Simulation summary

Crystal, Symmetry, measured, Method, Position of the strongest Raman peak [cm⁻¹], Percentage contribution of the strongest mode to the total integrated Raman intensity, Raman efficiency of the strongest peak [×10⁻⁹ per cm per sr], Raman efficiency (total) [×10⁻⁹ per cm per sr], Average high-frequency dielectric constant ε∞
HP-Bi2O3, P31c, -, r2SCAN meta-GGA, 138, 30, 1600, 5400, 6.38
MgScO(BO3), #26, -, r2SCAN meta-GGA, 672, 7, 10, 140, 3.30
Sc2TiO5, #36, -, r2SCAN meta-GGA, 225, 25, 530, 2100, 4.40
MgTe2O5, Pbcn, -, r2SCAN meta-GGA, 136, 15, 570, 3900, 4.15
PbGa2O4, #40, -, r2SCAN meta-GGA, 79, 27, 140, 500, 3.86
CdSiAsP, #24, -, r2SCAN meta-GGA, 312, 22, 530, 2400, 10.42
Ba2HoTaO6, I4/m, -, r2SCAN meta-GGA, 101, 25, 45, 180, 4.28
C6H15BrN3NaO3, #159, -, r2SCAN+rVV10 and r2SCAN, 3017, 18, 110, 650, 2.69
c-zirconium dioxide, -, electronic permittivity = 4.8 (cubic), r2SCAN meta-GGA, 574, 100, 310, 310, 5.32
post-titanite CaGe2O5, -, -, r2SCAN meta-GGA, 648, 30, 66, 220, 3.64
KSn4(PO4)3, #161, -, r2SCAN meta-GGA, 124, 18, 110, 620, 3.28
Bi4V2O11, #8, -, r2SCAN meta-GGA, 54, 15, 560, 3700, 5.53
Ba3(BO3)P, #194, -, r2SCAN meta-GGA, 128, 72, 230, 320, 4.69
KBiP2Se6, P21, -, r2SCAN+rVV10 and r2SCAN, 219, 20, 4800, 24000, 7.42
ordered Ca2Ge0.5Si0.5, #166, -, r2SCAN meta-GGA, 194, 55, 770, 1400, 9.75
Mg2Mo3O8, #186, -, r2SCAN+U and r2SCAN, 472, 20, 520, 2700, 5.53